Computed values

MACE-MPA-0 (machine-learned potential) gives Co₃PtSr₂ (R-3m, rhombohedral) an elastic constant C44 of 32.59 GPa, a Poisson's ratio (Voigt–Reuss–Hill average) of 0.330, a polycrystalline longitudinal sound velocity of 3.931 km s⁻¹, a vt (polycrystal) of 1.982 km s⁻¹ and an elastic-constant Debye temperature TD of 252.0 K.

r2SCAN gives GaLaMn (P4/nmm, tetragonal) (remark: not the ground state; doubtful) an elastic constant C44 of 24.37 GPa, a Poisson's ratio (Voigt–Reuss–Hill average) of 0.262, a polycrystalline longitudinal sound velocity of 3.892 km s⁻¹, a vt (polycrystal) of 2.209 km s⁻¹ and an elastic-constant Debye temperature TD of 254.7 K.

PBEsol predicts that MgCu2SnTe4 (I-4) has an elastic constant C44 of 24.59 GPa, a Poisson's ratio (Voigt–Reuss–Hill average) of 0.337, a polycrystalline longitudinal sound velocity of 3.617 km s⁻¹, a vt (polycrystal) of 1.794 km s⁻¹ and an elastic-constant Debye temperature TD of 194.5 K.

PET-OMat-S (machine-learned potential) predicts that ordered CsCd₀.₅Zn₀.₅P (P-6m2, hexagonal) has an elastic constant C44 of 11.00 GPa, a Poisson's ratio (Voigt–Reuss–Hill average) of 0.252, a polycrystalline longitudinal sound velocity of 3.415 km s⁻¹, a vt (polycrystal) of 1.965 km s⁻¹ and an elastic-constant Debye temperature TD of 205.3 K.